DFT results

| Compound | Case | Functional | Remark | Result |
|---|---|---|---|---|
| bare m-HfO₂(001) surface | C atom (bonded to 3 H and Al; C-Al 1.95 Å) of intact adsorbed AlMe3, areal coverage of 0.95 per square nanometer | HSE06 ΔSCF on r2SCAN+rVV10 geometries | its lab check passed, but had no case like this; the surface is metastable, as it has a lower form; at best metastable, as a reacted form is lower | binding energy Eb of the carbon 1s level with respect to the vacuum level of the surface without adsorbates (calibrated to one measured line) 288.50 eV |
| NH₂/H-terminated Si(100)-(2×1) (one of each per dimer, all NH₂ on the same side of the dimer row) | C atom (in C4F6; bonded to 2 F and C, and to N of the surface; one of 2 alike) of reacted hexafluorobutadiene (turned into C4H4F6N2 (with H4N2 from the slab, on Si)), areal coverage of 0.85 per square nanometer | r2SCAN ΔSCF on r2SCAN+rVV10 geometries | its lab check passed, but had no case like this; other products may be lower | binding energy Eb of the carbon 1s level with respect to the vacuum level of the surface without adsorbates (calibrated to one measured line) 294.52 eV |
| bare Pt(111) slab | C atom (in C3NiO3; bonded to O and Ni) of the adsorbed product of the step Ni(CO)4 → Ni(CO)3* + CO*, areal coverage of 0.94 per square nanometer | r2SCAN ΔSCF on r2SCAN+rVV10 geometries | its lab check passed, but had no case like this; the program warned about the relaxation's electronic state; the product may have lower forms | binding energy of the C 1s photoemission line (zero at the Fermi level, calibrated using one measured line) 286.07 eV |
| hydroxylated m-ZrO₂(1̄11) slab with 4.5 bridge-bonded OH per nm² of surface | C atom (bonded to 3 H and Ga; C-Ga 2.00 Å; one of 2 alike) of intact adsorbed GaMe3, areal coverage of 0.75 per square nanometer | HSE06 ΔSCF on r2SCAN+rVV10 geometries | its lab check passed, but had no case like this; a bond of the surface opens | binding energy Eb of the carbon 1s level with respect to the vacuum level of the surface without adsorbates (calibrated to one measured line) 287.86 eV |
| fluorine-terminated anatase TiO₂(101) (5.2 terminal F/nm², 5.2 bridging F/nm²) | C atom (bonded to 3 H and C; C-C 1.48 Å) of intact adsorbed acetylacetone (enol), areal coverage of 0.86 per square nanometer | HSE06 ΔSCF on r2SCAN+rVV10 geometries | its lab check passed, but had no case like this; a bond of the surface opens | binding energy Eb of the carbon 1s level with respect to the vacuum level of the surface without adsorbates (calibrated to one measured line) 292.25 eV |
| α-cristobalite SiO2(101) with 2.4 OSiMe3 and 2.4 OH per nm² | C atom (in a molecule with no bond to the surface; bonded to 3 H and N; one of 8 alike) of intact adsorbed Zr(NMe2)4, coverage 0.61 per nm² | PBEsol ΔSCF on r2SCAN+rVV10 geometries | its lab check passed, but had no case like this; one of several forms of this termination | binding energy Eb of the carbon 1s level with respect to the vacuum level of the surface without adsorbates (calibrated to one measured line) 290.05 eV |
| bare Ti(0001) slab | C atom (in C6H12NSi2; bonded to 3 H and Si; C-Si 1.86 Å) of reacted SiMe3(NHSiMe3) (split into C6H12NSi2 (on Ti) and 7 × H (on Ti)), areal coverage of 0.84 per square nanometer | RPBE ΔSCF on r2SCAN+rVV10 geometries | its lab check passed, but had no case like this; other products may be lower; the hole is probably overscreened in this small cell; a charge-transfer final state, so the main line may lie higher | binding energy of the C 1s photoemission line (zero at the Fermi level, calibrated using one measured line) 284.77 eV |
| bare AlN(101̄0) surface | C atom (in C8H24N4Ta; bonded to 3 H and N; C-N 1.48 Å; one of 6 alike) of reacted Ta(NMe2)5 (split into C8H24N4Ta (on Al and N) and C2H6N (on Al)), areal coverage of 0.59 per square nanometer | PBEsol ΔSCF on r2SCAN+rVV10 geometries | its lab check passed, but had no case like this; other products may be lower | binding energy Eb of the carbon 1s level with respect to the vacuum level of the surface without adsorbates (calibrated to one measured line) 291.12 eV |
| chlorine-passivated Si₀.₅Ge₀.₅(100)-2×1 surface (one Cl on each dimer atom) | C atom (in C4H10AlO; bonded to 3 H and C; one of 2 alike) of reacted AlMe2(OiPr) (split into C4H10AlClO (with Cl from the slab, with no bond to the surface) and CH3 (on Ge)), areal coverage of 0.82 per square nanometer | r2SCAN ΔSCF on r2SCAN+rVV10 geometries | its lab check passed, but had no case like this; one random arrangement of the alloy; other products may be lower | binding energy Eb of the carbon 1s level with respect to the vacuum level of the surface without adsorbates (calibrated to one measured line) 289.50 eV |
| hydroxylated wurtzite ZnO(0001) (5.6 bridging OH/nm²) | C atom (in C4H12GaN2; bonded to 3 H and N; C-N 1.47 Å; one of 2 alike) of the adsorbed product of the step O-H* + Ga(NMe2)3 → O-Ga(NMe2)2* + HNMe2, areal coverage of 0.92 per square nanometer | r2SCAN ΔSCF on r2SCAN+rVV10 geometries | its lab check passed, but had no case like this; the slab has an unscreened polarization field; the slab's own field lowers the top's lines by roughly 0.2 eV against the substrate's; the product may have lower forms | binding energy Eb of the carbon 1s level with respect to the vacuum level of the surface without adsorbates (calibrated to one measured line) 288.78 eV |
| hydroxylated α-Al2O3(0001), with 15.3 bridging OH per nm² | C atom (in C2H6AlO; bonded to 3 H and Al) of the adsorbed product of the step O-AlMe2* + H2O2 → O-AlMe(OMe)* + H2O (earlier: AlMe3 monomer binds at O-H and loses Me as CH4), coverage 0.73 per nm² | r2SCAN ΔSCF on r2SCAN+rVV10 geometries | its lab check passed, but had no case like this; the product may have lower forms | binding energy Eb of the carbon 1s level with respect to the vacuum level of the surface without adsorbates (calibrated to one measured line) 287.77 eV |
| bare Mo(110) slab | C atom (bonded to 3 C and Ru) of intact adsorbed Ru(EtCp)2, areal coverage of 0.89 per square nanometer | RPBE ΔSCF on r2SCAN+rVV10 geometries | its lab check passed, but had no case like this; partly dissociated, with a bond stretched by over 18% | binding energy of the C 1s photoemission line (zero at the Fermi level, calibrated using one measured line) 284.79 eV |
| NH₂/NH-terminated β-Si₃N₄(0001) with 6.0 NH₂ nm⁻² and 6.0 NH nm⁻² | C atom (in C4H10O2Sb; bonded to 3 H and C; one of 2 alike) of the adsorbed product of the step N-H* + Sb(OEt)3 → N-Sb(OEt)2* + EtOH, areal coverage of 0.67 per square nanometer | PBEsol ΔSCF on r2SCAN+rVV10 geometries | its lab check passed, but had no case like this; the product may have lower forms; less sure, as electrons probably drifted into a level that the hole pulls down | binding energy Eb of the carbon 1s level with respect to the vacuum level of the surface without adsorbates (calibrated to one measured line) 289.16 eV |
| clean Ge(100)-p(2×2) with buckled dimers | C atom (bonded to H, 2 C and Co; one of 5 alike) of intact adsorbed CoCp(CO)2, areal coverage of 0.78 per square nanometer | r2SCAN ΔSCF on r2SCAN+rVV10 geometries | its lab check passed, but had no case like this; less sure, as electrons probably drifted into a level that the hole pulls down | binding energy Eb of the carbon 1s level with respect to the vacuum level of the surface without adsorbates (calibrated to one measured line) 290.38 eV |
| bare Cu(111) | C atom (bonded to O and Ru, and to Cu of the surface; one of 2 alike) of intact adsorbed RuCpEt(CO)2, coverage 1.14 per nm² | r2SCAN ΔSCF on r2SCAN+rVV10 geometries | its lab check passed, but had no case like this | binding energy of the C 1s photoemission line (zero at the Fermi level, calibrated using one measured line) 285.94 eV |
| bare NiSi(010), in the setting Pnma, whose b is the shortest axis | C atom (bonded to O and Co) of intact adsorbed CoCp(CO)2, coverage 0.89 per nm² | r2SCAN ΔSCF on r2SCAN+rVV10 geometries | its lab check passed, but had no case like this; the thin slab distorts; the surface is metastable, as it has a lower form; partly dissociated, with a bond stretched by over 18% | binding energy of the C 1s photoemission line (zero at the Fermi level, calibrated using one measured line) 285.88 eV |